formula & symmetry & system & functional & energy relative to the unstrained cell [meV/atom] & uniaxial stress, positive in tension [GPa] \\
\hline
rock-salt ScN & Fm-3m & +3% uniaxial strain along [001], other dimensions held & MACE-MPA-0+D3(BJ) (machine-learned potential) & 12.03 & 10.75 \\